{"compound": "a-SiO₂ slab with 4.1 surface OH per nm²", "system": "reaction [C2H2N3]* + HfCl4 → Cl* + [C2H2N3]HfCl3 at a full inhibitor layer of 1,2,4-triazole (bound by triazole + OH* → C2H2N3* + H2O; 3.4 per nm²), less one molecule per cell,, 1.45 nm² cell", "method": "r2SCAN+rVV10", "remark": "one patch of a glass that a learned potential made; the slab has a lower form", "transition-state Bader charge of the reacting Si atom [e]": 3.27, "transition-state Bader charge of the reacting N atom [e]": -0.90, "transition-state Bader charge of the reacting Hf atom [e]": 2.48, "transition-state Bader charge of the reacting Cl atom [e]": -0.74}
{"compound": "amorphous Si3N4 with 4.3 NH2 and 4.3 NH per nm²", "system": "reaction [C6H5O]* + MoO2Cl2 → Cl* + [C6H5O]MoO2Cl at a full inhibitor layer of phenol (bound by phenol → C6H5O* + H*; 1.7 per nm²), less one molecule per cell,, 1.16 nm² cell", "method": "r2SCAN+rVV10", "remark": "one patch of a glass that a learned potential made; the slab has a lower form", "transition-state Bader charge of the reacting Si atom [e]": 3.10, "transition-state Bader charge of the reacting O atom [e]": -1.24, "transition-state Bader charge of the reacting Mo atom [e]": 2.57, "transition-state Bader charge of the reacting Cl atom [e]": -0.75}